Computed values

* GeSe3Ti (space group P-1): HSE computed single-layer band gap 1.55 eV
* CdNpCl6 (space group C2/m): HSE computed single-layer band gap 3.53 eV